DFT results

ZnInSnCl5 (C2/c) / r²SCAN + spin-orbit coupling / r2SCAN-calculated gap including spin-orbit effects: 3.15 eV
TlGeBrF6 (P1) / r²SCAN + spin-orbit coupling / r2SCAN-calculated gap including spin-orbit effects: 1.32 eV
C24H16Cu2FeI4N8 (P-1) / r²SCAN + spin-orbit coupling / r2SCAN-calculated gap including spin-orbit effects: 1.85 eV
K3Pb2PaO6 (P-3m1) / r²SCAN + spin-orbit coupling / r2SCAN-calculated gap including spin-orbit effects: 3.02 eV
K2CeBr4F2 (C2/m) / r²SCAN + spin-orbit coupling / r2SCAN-calculated gap including spin-orbit effects: 1.04 eV
SrAl2O(BO3)2 (R-3c) / r²SCAN + spin-orbit coupling / r2SCAN-calculated gap including spin-orbit effects: 5.30 eV
C12H12Ag2N8Zn (P-421c) / r²SCAN + spin-orbit coupling / r2SCAN-calculated gap including spin-orbit effects: 3.96 eV
Rb2Li2ThO4 (C2/m) / r²SCAN + spin-orbit coupling / r2SCAN-calculated gap including spin-orbit effects: 4.07 eV